DFT results

[r2SCAN on HSE06 geometries] A-type lanthanum(III) oxide, substitutional Y on the La site (YLa), q = +1, S = 1/2, approximately C1 symmetry: net spin on all the La atoms = -0.02 electrons, net spin on all the O atoms = 1.03 electrons, net spin on all the Y atoms = -0.01 electrons